First-principles data

Compound  Case  Method  Remark  log10(net TOF / s⁻¹) at 150 °C, without competing reactions  log10(net TOF / s⁻¹) at 250 °C, without competing reactions  log10(net TOF / s⁻¹) at 350 °C, without competing reactions
OH-terminated monoclinic HfO2(-111) (2.3 terminal and 2.3 bridging OH nm⁻²)  reaction O-[C3H9Si]* + Ru(EtCp)2 → O-Ru(EtCp)* + [C3H9Si]EtCp (Ru(EtCp)2 = bis(ethylcyclopentadienyl)ruthenium) at a full inhibitor layer of (dimethylamino)trimethylsilane (bound by SiMe3(NMe2) + H* → SiC3H9* + C2H7N; 3.1 per nm²), surface cell area 1.31 nm², p = 10 Pa  transition-state theory on ωB97M-V//r²SCAN+rVV10  not checked against measurements; crowded by its periodic images; from a constrained structure, not a true saddle; the final products' energy is unknown; with estimated vibrations  -65.4  -53.2  -44.8